Task: estimate the r2SCAN+rVV10 with HSE06 band edges result for tin incorporated on the gallium sublattice in zinc blende gallium(III) antimonide (space group F4̄3m) (under the most favourable growth conditions for the dopant, Δμ_Sn = -0.01 eV and Δμ_Ga = -0.42 eV relative to the elemental phases) (remark: an unsure finite-size correction; not checked against measurements).
Answer: charge-state +1 formation energy (EF at the VB maximum) -0.07 eV, charge-state -1 formation energy (EF at the VB maximum) 2.17 eV and formation energy (EF = Eg/2) 0.37 eV

Q: What does r2SCAN with HSE06 band edges + a polaron self-interaction correction give for Bi on Hf's site in HfSiO4 (space group I41/amd) (in the growth that favours it most, with chemical potentials relative to the elements of -1.9 eV for Bi and -9.45 eV for Hf) (remark: not checked against measurements)?
A: The charge-state 0 formation energy (EF at the VB maximum) is 2.14 eV.

Q: What does r2SCAN with HSE06 band edges + a hydrogenic model with r2SCAN's band mass give for beryllium incorporated on the aluminum sublattice in zinc blende aluminum monophosphide (under the most favourable growth conditions for the dopant, Δμ_Be = -0.23 eV and Δμ_Al = -1.01 eV relative to the elemental phases) (remark: not checked against measurements)?
A: The charge-state 0 formation energy (EF at the VB maximum) is 1.50 eV.

Q: What does r2SCAN with HSE06 band edges give for K on Hf's site in monoclinic HfO2 (space group P21/c) (in the growth that favours it most, with chemical potentials relative to the elements of -2.19 eV for K and -9.21 eV for Hf) (remark: not checked against measurements)?
A: The charge-state -1 formation energy (EF at the VB maximum) is 7.51 eV, the charge-state -3 formation energy (EF at the VB maximum) is 10.50 eV and the formation energy (EF = Eg/2) is 1.98 eV.

Q: What does r2SCAN with HSE06 band edges give for In on Ga's site in wurtzite GaN (space group P63mc) (in the growth that favours it most, with chemical potentials relative to the elements of 0 eV for In and -0.27 eV for Ga) (remark: not checked against measurements)?
A: The charge-state 0 formation energy (EF at the VB maximum) is 1.25 eV and the formation energy (EF = Eg/2) is 1.25 eV.

Task: estimate the r2SCAN with HSE06 band edges result for fluorine incorporated on the oxygen sublattice in polar orthorhombic zirconium(IV) oxide (occupying 4a, 3 Zr + 1 O coordination at an average 2.23 Å, most favourable growth limit (F at -4.95 eV, O at -5.37 eV relative to the elements)) (remark: not checked against measurements).
Answer: charge-state +1 formation energy (EF at the VB maximum) -4.25 eV and formation energy (EF = Eg/2) -1.50 eV

Q: What does r2SCAN with HSE06 band edges give for tin incorporated on the silicon sublattice in alpha-trisilicon tetranitride (substituting at Wyckoff site 6c with 4 N around it at a mean 1.74 Å, best-case growth environment for doping, Sn at 0 eV and Si at -1.6 eV versus their elemental reservoirs) (remark: not converged with the cell's size; not checked against measurements)?
A: The charge-state 0 formation energy (EF at the VB maximum) is 2.76 eV, the charge-state -1 formation energy (EF at the VB maximum) is 7.94 eV, the charge-state -2 formation energy (EF at the VB maximum) is 11.75 eV and the formation energy (EF = Eg/2) is 2.76 eV.

Task: estimate the r2SCAN with HSE06 band edges result for Ce on Mg's site in MgO (space group Fm-3m) (in the growth that favours it most, with chemical potentials relative to the elements of -0.3 eV for Ce and -0.03 eV for Mg) (remark: not checked against measurements).
Answer: charge-state +1 formation energy (EF at the VB maximum) -1.38 eV

Q: What does r2SCAN with HSE06 band edges give for interstitial H in alpha-Al2O3 (space group R-3c) (in the growth that favours it most, with chemical potentials relative to the elements of -0.71 eV for H) (remark: not checked against measurements)?
A: The charge-state +1 formation energy (EF at the VB maximum) is -1.58 eV, the charge-state 0 formation energy (EF at the VB maximum) is 4.34 eV, the charge-state -1 formation energy (EF at the VB maximum) is 9.43 eV and the formation energy (EF = Eg/2) is 2.48 eV.

Q: What does r2SCAN+rVV10 with HSE06 band edges give for Ru on B's site in h-BN (space group P63/mmc) (in the growth that favours it most, with chemical potentials relative to the elements of 0 eV for Ru and -1.77 eV for B) (remark: not converged with the cell's size; not checked against measurements)?
A: The charge-state +1 formation energy (EF at the VB maximum) is 3.90 eV, the charge-state 0 formation energy (EF at the VB maximum) is 5.92 eV, the charge-state -1 formation energy (EF at the VB maximum) is 9.23 eV, the charge-state -2 formation energy (EF at the VB maximum) is 14.40 eV and the formation energy (EF = Eg/2) is 5.92 eV.

Task: estimate the r2SCAN with HSE06 band edges + a hydrogenic model with r2SCAN's band mass result for Se on As's site in zinc-blende AlAs (space group F-43m) (in the growth that favours it most, with chemical potentials relative to the elements of -1.68 eV for Se and -1.25 eV for As) (remark: not checked against measurements).
Answer: charge-state 0 formation energy (EF at the VB maximum) 1.06 eV

Q: What does r2SCAN with HSE06 band edges give for C on O's site in YAG (Y3Al5O12) (space group Ia-3d) (in the growth that favours it most, with chemical potentials relative to the elements of 0 eV for C and -5.36 eV for O) (remark: not checked against measurements)?
A: The charge-state +2 formation energy (EF at the VB maximum) is -1.45 eV, the charge-state +1 formation energy (EF at the VB maximum) is 1.21 eV, the charge-state -1 formation energy (EF at the VB maximum) is 7.87 eV and the charge-state -2 formation energy (EF at the VB maximum) is 12.91 eV.

Q: What does r2SCAN with HSE06 band edges give for the chromium interstitial in elemental silicon-I (dopant-favourable growth limit, μ_Cr − μ_Cr(elemental) = -0.79 eV) (remark: a lower state may be missing; the defect may not keep this charge in a larger cell; an unsure finite-size correction)?
A: The charge-state +3 formation energy (EF at the VB maximum) is 2.77 eV.

Task: estimate the r2SCAN+rVV10 with HSE06 band edges result for the nickel interstitial in zinc blende indium monophosphide (dopant-favourable growth limit, μ_Ni − μ_Ni(elemental) = -0.51 eV) (remark: a lower state may be missing; the defect may not keep this charge in a larger cell; not checked against measurements).
Answer: charge-state +3 formation energy (EF at the VB maximum) 1.76 eV

Q: What does r2SCAN with HSE06 band edges give for molybdenum incorporated on the aluminum sublattice in ordered Sc₀.₁₂₅Al₀.₈₇₅N (space group Cm) (ordered alloy, Wyckoff position 2a, neighbors: 4 N, mean distance 1.91 Å, optimal growth conditions for incorporation on this site, element-referenced chemical potentials Mo: -0.07 eV, Al: -2.23 eV) (remark: the host itself is unstable; the chemical potentials are unsure; an unsure finite-size correction; not checked against measurements)?
A: The charge-state +3 formation energy (EF at the VB maximum) is -4.23 eV.

Q: What does r2SCAN with HSE06 band edges + a hydrogenic model with r2SCAN's band mass give for I on C's site in 3C-SiC (space group F-43m) (in the growth that favours it most, with chemical potentials relative to the elements of -1.06 eV for I and -0.59 eV for C) (remark: not converged with the cell's size; not checked against measurements)?
A: The charge-state 0 formation energy (EF at the VB maximum) is 10.27 eV.